Computed values

ordered Sc₀.₅In₀.₅N (R3̄m, #166), neutral Sc-site vacancy (VSc), 28-atom supercell, referenced to the pure elements
functional: DFT (LDA)
remark: doubtful: it includes the strain energy of another functional's geometry
E_f: 9.36 eV

InGa2AlO6 (Cm), neutral In-on-Ga antisite (4-fold site), 30-atom cell, from the pure elements
functional: MACE-MPA-0 (machine-learned potential)
E_f: 1.66 eV

Ti₂Ta₃C₅ (C2/m, #12), neutral Ta-site vacancy (VTa) (site 1 of 2), 30-atom supercell, referenced to the pure elements
functional: DFT (LDA)
remark: doubtful: it includes the strain energy of another functional's geometry
E_f: 6.46 eV

Ga₄CdMgO₈ (F4̄3m, #216), neutral Cd-on-Ga antisite defect (CdGa), 28-atom supercell, referenced to the pure elements
functional: SevenNet-l3i5 (machine-learned potential)
E_f: 3.73 eV